{"formula": "Sc3AlC3", "sg": "Pmma", "case": "face: (1 0 1)", "xc": "r2SCAN+rVV10", "surface energy of the lowest termination of (101) [J/m²]": 1.43, "work function of the lowest termination of (101) [eV]": 3.74}